{"formula": "TlMnVCl6", "sg": "#5", "xc": "r2SCAN+U+rVV10", "hole mass along an axis tilted 2° from [101] [m₀]": 1.2, "mh* along b [m₀]": 2.7, "hole mass along an axis tilted 6° from [10−1] [m₀]": 5.7}
{"formula": "VP4O12", "sg": "#15", "xc": "r2SCAN+U", "electron density-of-states effective mass [m₀]": 14, "effective density of states in the conduction band at room temperature [per cm³]": 1.3e+21, "energy offset of the next same-spin conduction band [eV]": 0.11, "valence-band hole effective mass [m₀]": 47, "effective hole mass for density of states calculations [m₀]": 21, "Nv at room temperature [per cm³]": 2.4e+21}
{"formula": "SrCoO3", "sg": "#20", "xc": "r2SCAN+U", "electron effective mass m* [m₀]": 2.80}
{"formula": "Sr2AgGa3Al4", "sg": "P-4m2", "xc": "r2SCAN", "⟨q_Bader⟩(Sr) [e]": 1.34, "⟨q_Bader⟩(Ag) [e]": -1.29, "⟨q_Bader⟩(Ga) [e]": -1.66, "⟨q_Bader⟩(Al) [e]": 0.90}
{"formula": "Ni2FeTi3(PO4)6", "sg": "#146", "xc": "r2SCAN+U", "⟨q_Bader⟩(Ni) [e]": 1.47, "⟨q_Bader⟩(Fe) [e]": 1.61, "⟨q_Bader⟩(Ti) [e]": 2.48, "⟨q_Bader⟩(P) [e]": 3.90, "⟨q_Bader⟩(O) [e]": -1.47}
{"formula": "CsRb2CdCl5", "sg": "#140", "xc": "r2SCAN+rVV10", "ab-plane effective electron mass [m₀]": 0.58, "c-axis electron effective mass [m₀]": 0.54}
{"formula": "BaPr2PtO5", "sg": "#127", "xc": "r2SCAN", "remark": "4f levels left out", "ΔE_hull [meV per atom]": 0.0, "ρ_calc [g/cm3]": 8.28, "E_form (SOC) [eV/atom]": -2.822}
{"formula": "Ti6ZnSb", "sg": "#187", "xc": "r2SCAN", "closest Ti–Ti contact distance [Å]": 2.86, "minimum Ti–Zn interatomic distance [Å]": 2.87, "minimum Ti–Sb interatomic distance [Å]": 2.88}